DFT results

Compound  Symmetry  System  Method  Remark  Result
ordered YSc₀.₅Al₀.₅N₂(010) slab  No. 12  slab thickness = 8.1 Å  HSEsol  -  ionization potential (IP) 3.6 eV
B4 Co2 Ta1(001) slab  No. 71  slab thickness = 12.4 Å  PET-OMat-S (machine-learned potential)  -  specific surface energy 2.4 J/m^2
tetragonal Cr₂B  -  antimony-for-chromium substitution, 1 out of 16  HSE06  -  substitutional energy 2.2 eV
Ge1 Ni1 Sr2(11-20) slab  No. 160  slab thickness = 6.3 Å  HSEsol  -  calculated band gap 0.0 eV
F2 Rb1  No. 139  -  HSE06  doubtful: the average over energy may be far from the value at the Fermi level itself, and can even change the other way  density of states within about 0.4 eV of the Fermi energy 0.834 states/eV per atom
Fe3 Mg2 P1  No. 166  indium-for-magnesium substitution, 12.5% In substitution  PBEsol  not the ground state  density of states within about 0.4 eV of the Fermi energy 0.745 states/eV per atom; near-E_F spin polarization -37.58 %; total spin magnetic moment of the cell 18.5 Bohr magnetons; maximum local spin moment 1.687 Bohr magnetons
Cu  Fm-3m  -  HSE06  -  density of states within about 0.4 eV of the Fermi energy 0.247 states/eV per atom
Ca8 Pd6 Sr1  No. 148  -  r²SCAN  -  a-axis lattice constant 8.695 Å; unit-cell parameter c 18.25 Å